2H-germanium by PBEsol → DOS near E_F (about ±0.4 eV) 0.070 states/eV per atom